DFT results

Ir in Fm-3m, cubic, freestanding 1.78-nm-thick (111)-oriented thin film, 8 atomic layers thick, top surface covered by an ordered hydrogen overlayer at 7.8 atoms nm⁻², T = 300 K, current ∥ [10-1]
functional: PBEsol on rescaled r²SCAN geometries
remark: not checked against measurements
ballistic conductance divided by width (G$_b$/W): 32.2 G₀/nm
Sharvin conductance per unit cross section G$_{Sh}$/A: 1.41 ×10¹⁵ S/m²
ballistic conductance per unit area normalised by its bulk value: 0.689
σ/σ$_{bulk}$ in the constant relaxation time approximation with τ = τ$_{bulk}$: 0.522
ballistic conductance relative to the clean film along the same crystal direction: 0.810

Rh in Fm-3m, free-standing 1.14 nm thick (100) film, 6 atomic layers, with 6.9 H atoms/nm² adsorbed in an ordered layer on the top face, 300 K, current along [011]
functional: RPBE on rescaled r²SCAN geometries
remark: not checked against measurements
ballistic conductance divided by width (G$_b$/W): 20.3 G₀/nm
Sharvin conductance per unit cross section G$_{Sh}$/A: 1.36 ×10¹⁵ S/m²
ballistic conductance per unit area normalised by its bulk value: 0.603
σ/σ$_{bulk}$ in the constant relaxation time approximation with τ = τ$_{bulk}$: 0.424
ballistic conductance relative to the clean film along the same crystal direction: 0.756

Mo1 Si2 in I4/mmm, tetragonal, freestanding 1.19-nm-thick (101)-oriented thin film, slab of 12 atomic planes cleaved to leave Si 0.99 Å above the underlying Mo plane on each face, conduction along [1-1-1] at 300 K
functional: r2SCAN
remark: not checked against measurements
width-normalized ballistic conductance at ΔE$_F$ = -0.2 eV: 6.34 G₀/nm
width-normalized ballistic conductance at ΔE$_F$ = -0.1 eV: 6.64 G₀/nm
width-normalized ballistic conductance at ΔE$_F$ = +0.1 eV: 5.76 G₀/nm
width-normalized ballistic conductance at ΔE$_F$ = +0.2 eV: 5.00 G₀/nm

CuAl2 in I4/mcm, free-standing 1.41 nm thick (110) film, 13 atomic layers, both faces Al-terminated and cut 1.35 Å above the next Al layer, 300 K, current along [1-1-1]
functional: PBEsol on rescaled r²SCAN geometries
remark: not checked against measurements
ballistic conductance divided by width (G$_b$/W): 14.6 G₀/nm
Sharvin conductance per unit cross section G$_{Sh}$/A: 0.801 ×10¹⁵ S/m²
ballistic conductance per unit area normalised by its bulk value: 0.814
σ/σ$_{bulk}$ in the constant relaxation time approximation with τ = τ$_{bulk}$: 0.651

RuSi in Pm-3m, free-standing 1.02 nm thick (100) film, 7 atomic layers, both faces Si-terminated, 300 K, current along [011]
functional: r2SCAN
remark: not checked against measurements; magnetic here, unlike the bulk, perhaps spuriously; functionals differ widely on its moments
ballistic conductance divided by width (G$_b$/W): 7.03 G₀/nm
Sharvin conductance per unit cross section G$_{Sh}$/A: 0.534 ×10¹⁵ S/m²
ballistic conductance per unit area normalised by its bulk value: 1.24
σ/σ$_{bulk}$ in the constant relaxation time approximation with τ = τ$_{bulk}$: 0.696
majority-spin fraction of the ballistic conductance: 47 %

Al1 Ru1 in Pm-3m, cubic, freestanding 2.95-nm-thick (110)-oriented thin film, 14 atomic layers thick, top surface covered by an ordered fluorine overlayer at 7.9 atoms nm⁻², T = 300 K, current ∥ [001]
functional: PBEsol on rescaled r²SCAN geometries
remark: not checked against measurements; functionals differ widely on its moments
ballistic conductance divided by width (G$_b$/W): 44.6 G₀/nm
Sharvin conductance per unit cross section G$_{Sh}$/A: 1.17 ×10¹⁵ S/m²
ballistic conductance per unit area normalised by its bulk value: 0.915
σ/σ$_{bulk}$ in the constant relaxation time approximation with τ = τ$_{bulk}$: 0.767
ballistic conductance relative to the clean film along the same crystal direction: 0.976

Au in Fm-3m, cubic, freestanding 1.91-nm-thick (111)-oriented thin film, 8 monolayers, 300 K, transport along [1-21]
functional: PBEsol on rescaled r²SCAN geometries
remark: not checked against measurements
ballistic conductance divided by width (G$_b$/W): 21.0 G₀/nm
Sharvin conductance per unit cross section G$_{Sh}$/A: 0.862 ×10¹⁵ S/m²
ballistic conductance per unit area normalised by its bulk value: 0.976
σ/σ$_{bulk}$ in the constant relaxation time approximation with τ = τ$_{bulk}$: 0.965

W in Im-3m, free-standing 0.45 nm thick (110) film, 2 atomic layers, 300 K, current along [001]
functional: RPBE on rescaled r²SCAN geometries
remark: not checked against measurements
ballistic conductance divided by width (G$_b$/W): 8.94 G₀/nm
Sharvin conductance per unit cross section G$_{Sh}$/A: 1.53 ×10¹⁵ S/m²
ballistic conductance per unit area normalised by its bulk value: 1.70
σ/σ$_{bulk}$ in the constant relaxation time approximation with τ = τ$_{bulk}$: 1.19

Pt in Fm-3m, cubic, freestanding 0.42-nm-thick (110)-oriented thin film, 3 monolayers, 300 K, transport along [001]
functional: RPBE on rescaled PBEsol geometries
remark: not checked against measurements
ballistic conductance divided by width (G$_b$/W): 7.84 G₀/nm
Sharvin conductance per unit cross section G$_{Sh}$/A: 1.43 ×10¹⁵ S/m²
ballistic conductance per unit area normalised by its bulk value: 0.697
σ/σ$_{bulk}$ in the constant relaxation time approximation with τ = τ$_{bulk}$: 0.575
majority-spin fraction of the ballistic conductance: 46 %

Si2 V1 in P6$_2$22, hexagonal, freestanding 0.63-nm-thick (0001)-oriented thin film, 3 monolayers, 300 K, transport along [10-10]
functional: PBEsol on rescaled r²SCAN geometries
remark: not checked against measurements
width-normalized ballistic conductance at ΔE$_F$ = -0.2 eV: 4.45 G₀/nm
width-normalized ballistic conductance at ΔE$_F$ = -0.1 eV: 3.90 G₀/nm
width-normalized ballistic conductance at ΔE$_F$ = +0.1 eV: 4.21 G₀/nm
width-normalized ballistic conductance at ΔE$_F$ = +0.2 eV: 4.82 G₀/nm

Rh1 Si1 in Pnma, orthorhombic, freestanding 0.32-nm-thick (001)-oriented thin film, slab of 4 atomic planes cleaved to leave Si 0.93 Å above the underlying Rh plane on each face, conduction along [100] at 300 K
functional: RPBE on rescaled r²SCAN geometries
remark: not checked against measurements; the relaxation wasn't fully converged; functionals differ widely on its moments
ballistic conductance divided by width (G$_b$/W): 3.68 G₀/nm
Sharvin conductance per unit cross section G$_{Sh}$/A: 0.884 ×10¹⁵ S/m²
ballistic conductance per unit area normalised by its bulk value: 7.64
σ/σ$_{bulk}$ in the constant relaxation time approximation with τ = τ$_{bulk}$: 12.9
majority-spin fraction of the ballistic conductance: 57 %

As1 Nb1 in I4$_1$md, tetragonal, freestanding 1.77-nm-thick (001)-oriented thin film, thickness: 12 atomic layers, termination: asymmetric (Nb on top), top-side adsorbate: ordered N at 8.3 atoms/nm², temperature: 300 K, transport axis: in-plane <100> with the lower conductance
functional: PBEsol on rescaled r²SCAN geometries
remark: not checked against measurements
ballistic conductance divided by width (G$_b$/W): 6.60 G₀/nm
Sharvin conductance per unit cross section G$_{Sh}$/A: 0.292 ×10¹⁵ S/m²
ballistic conductance per unit area normalised by its bulk value: 5.37
σ/σ$_{bulk}$ in the constant relaxation time approximation with τ = τ$_{bulk}$: 4.28
ballistic conductance relative to the clean film along the same crystal direction: 0.888